First-principles data

compound; case; theory; remark; harmonic O-H stretching frequency [1/cm]; O-H bond length [Å]; Bader charge of H [e]
H_i defect in amorphous In-Sn-Zn oxide, cation ratio In:Sn:Zn = 1:1:1; q = -1, O–H group with O–In = 2.09 Å, O–Sn = 2.28, 2.55 Å, H···O = 2.05 Å to the next O; r²SCAN; "a learned potential made the glass; this method's wavenumbers just missed their lab check"; 3416; 0.982; 0.60
interstitial H in amorphous In-Sn oxide (In:Sn = 5:1); charge +1, as a hydroxyl whose O is bonded to In at 2.17 Å, In at 2.25 Å, In at 2.35 Å, with the next O 1.88 Å from H; r²SCAN; "a learned potential made the glass; this method's wavenumbers just missed their lab check"; 3493; 0.975; 0.60
interstitial H in amorphous In-Si-Zn oxide (In:Si:Zn = 3:1:2); charge -1, as a hydroxyl whose O is bonded to Zn at 2.12 Å, In at 2.24 Å, In at 2.30 Å, with the next O 1.6 Å from H; r²SCAN; "a learned potential made the glass; this method's wavenumbers just missed their lab check"; 3192; 0.990; 0.61
H_i defect in amorphous In-W-Zn oxide, cation ratio In:W:Zn = 3:1:2; charge state -1, H forms a hydroxyl on an O with two Zn neighbours (2.00, 2.13 Å) and one W (2.27 Å), nearest other O 1.68 Å from H; r²SCAN; "a learned potential made the glass; this method's wavenumbers just missed their lab check"; 3215; 0.987; 0.61
interstitial H in non-crystalline In-Sn oxide of metal ratio In:Sn = 9:1; q = -1, O–H group with O–In = 2.09, 2.16 Å and H···O = 1.53 Å to the next O; r²SCAN; "a learned potential made the glass; this method's wavenumbers just missed their lab check"; 2955; 1.001; 0.61
interstitial H in amorphous Ga-Sn oxide (Ga:Sn = 1:1); charge -1, as a hydroxyl whose O is bonded to Ga at 1.95 Å, Sn at 2.16 Å, with the next O 1.67 Å from H; r²SCAN; "a learned potential made the glass; this method's wavenumbers just missed their lab check"; 2940; 1.004; 0.63